{"compound": "MgZr₃O(111) surface", "space_group": "Pm-3m", "method": "r2SCAN", "vacuum work function [eV]": 4.15}
{"compound": "Ti (0001) [P6₃/mmc] on top of K₂O (111) [Fm-3m], fit 2", "method": "r²SCAN+rVV10", "closest atomic contact across the interface [angstrom]": 3.71, "interface dipole Δ [eV]": 2.50}
{"compound": "CdF₂ (111) [Fm-3m] on top of PrNbO₄ (110) [C2/c], fit 2", "method": "r²SCAN+rVV10", "work of separation [J m-2]": 1.06, "closest atomic contact across the interface [angstrom]": 2.22, "interface dipole Δ [eV]": 0.824}
{"compound": "SrO (100) [Fm-3m] covered by Ir (100) [Fm-3m]", "method": "r²SCAN+rVV10 with HSE06 band edges", "remark": "this method failed a lab check: a barrier's change between two metals on one substrate", "n-type Schottky barrier [eV]": 2.85, "p-type Schottky barrier [eV]": 1.92}
{"compound": "Mg (10-10) [P6₃/mmc] on top of MgO (100) [Fm-3m]", "method": "r²SCAN+rVV10", "remark": "this method failed a lab check: work of separation", "work of separation [J m-2]": 0.459}
{"compound": "2D heterostructure PtSeTe/WSe₂", "method": "r²SCAN+rVV10 with HSE06 band edges", "remark": "this method failed a lab check: barrier for holes", "VBO (WSe₂ − PtSeTe) [eV]": -0.392}
{"compound": "BeO (11-20) [P6₃mc] deposited on BaS (100) [Fm-3m]", "method": "r²SCAN+rVV10 with HSE06 band edges", "VBO (BeO − BaS) [eV]": -2.60, "CBO (BeO − BaS) [eV]": 3.93}
{"compound": "AlSb (110) [F-43m] deposited on CdS (110) [F-43m]", "method": "r²SCAN+rVV10 with HSE06 band edges", "VBO (AlSb − CdS) [eV]": 1.85, "CBO (AlSb − CdS) [eV]": 1.30}
{"compound": "Ge (110) [Fd-3m] deposited on Ba₂MgWO₆ (110) [Fm-3m], fit 2", "method": "r²SCAN+rVV10 with HSE06 band edges", "VBO (Ge − Ba₂MgWO₆) [eV]": 4.13, "CBO (Ge − Ba₂MgWO₆) [eV]": 0.510}
{"compound": "Si₂N₂O (110) [Cmc2₁] on top of Sb₂Te₂Se (0001) [R-3m]", "method": "r²SCAN+rVV10", "work of separation [J m-2]": 0.525, "closest atomic contact across the interface [angstrom]": 2.68, "interface dipole Δ [eV]": 1.30}
{"compound": "Fe₅Co₄Al", "space_group": "P4/mmm", "method": "r2SCAN", "site magnetic moment (max.) [Bohr magnetons]": 3.06, "magnetic polarization J [T]": 2.08, "absolute DOS spin polarization at E_F [%]": 13, "energy of the lowest non-ferromagnetic order relative to the ferromagnetic state [meV per magnetic atom]": 75}
{"compound": "CdCl₂ (0001) [R-3m] on top of CaF₂ (111) [Fm-3m]", "method": "r²SCAN+rVV10", "work of separation [J m-2]": 0.295, "closest atomic contact across the interface [angstrom]": 3.20, "interface dipole Δ [eV]": -0.171}
{"compound": "ZrNi3Be2", "space_group": "Cmmm", "system": "(110) surface, no spin", "method": "LDA", "surface energy γ [J m-2]": 2.58}
{"compound": "ZnSe (100) [F-43m] deposited on Bi₂MoO₆ (100) [Pca2₁], fit 4", "method": "r²SCAN+rVV10 with HSE06 band edges", "VBO (ZnSe − Bi₂MoO₆) [eV]": 2.33, "CBO (ZnSe − Bi₂MoO₆) [eV]": 1.63}
{"compound": "spinel Mg₂GeO₄", "method": "r2SCAN", "computed min. direct gap [eV]": 4.13, "expt.": "Mg2GeO4 (spinel, Fd-3m): optical gap 5.1 eV (film, spectroscopic ellipsometry)"}
{"compound": "Y₃Si₂Te₂", "space_group": "P-6m2", "method": "r²SCAN+rVV10", "remark": "the magnetic order is undecided", "total magnetic moment per atom [μB/atom]": 0.00}
{"compound": "SnF₄ (001) [I4/mmm] on top of PtF₄ (010) [Fdd2], fit 2", "method": "r²SCAN+rVV10", "work of separation [J m-2]": 0.253, "closest atomic contact across the interface [angstrom]": 2.00, "interface dipole Δ [eV]": -0.912}
{"compound": "1L-MoSi₂N₄/Ti₂CCl₂", "method": "r²SCAN+rVV10", "work of separation without relaxation [J m-2]": 0.286, "monolayer–substrate separation [angstrom]": 3.30, "WF of the contact [eV]": 4.86, "E_vac(with sheet) − E_vac(without sheet) [eV]": -0.0154}
{"compound": "Fm-3m NbC(100) on P6/mmm YSi2(10-10)", "method": "r²SCAN+rVV10", "work of separation [J m-2]": 1.56, "closest atomic contact across the interface [angstrom]": 1.87, "Φ(NbC) − Φ(YSi₂) [eV]": -0.909}
{"compound": "LiH (100) [Fm-3m] covered by PdSb₂ (100) [Pa-3]", "method": "r²SCAN+rVV10 with HSE06 band edges", "remark": "this method failed a lab check: a barrier's change between two metals on one substrate", "n-type Schottky barrier [eV]": 3.16, "p-type Schottky barrier [eV]": 0.804}
{"compound": "Hf deposited on In₂AsP (001)", "method": "r²SCAN with HSE06 band edges", "remark": "this method failed a lab check: a barrier's change between two contacts on one III–V crystal; this method failed a lab check: a barrier's change between two nitrides or other such compounds on Si or Ge", "n-type Schottky barrier [eV]": -0.112, "p-type Schottky barrier [eV]": 0.863}
{"compound": "Dy (10-11) [P6₃/mmc] on top of CaF₂ (111) [Fm-3m]", "method": "r²SCAN+rVV10", "remark": "this method failed a lab check: work of separation", "work of separation [J m-2]": 0.871}
{"compound": "FeCo (110) [Pm-3m] on top of SnO₂ (100) [P4₂/mnm]", "method": "r²SCAN+rVV10", "remark": "this method failed a lab check: work of separation", "work of separation [J m-2]": 2.45}
{"compound": "PtSi (011) [Pnma] on top of LiF (100) [Fm-3m]", "method": "r²SCAN+rVV10", "closest atomic contact across the interface [angstrom]": 1.78, "interface dipole Δ [eV]": 2.38}